Calculated properties

crystal  theory  remark  barrier height from the adsorbed reactant to the transition state [eV]
the reaction CH2C(C)CH2* → CH2CCH2* + C* on Mo/N-terminated β-Mo2N(001)  optB88-vdW//rev-vdW-DF2  the same calculation in rev-vdW-DF2 missed its lab check  1.95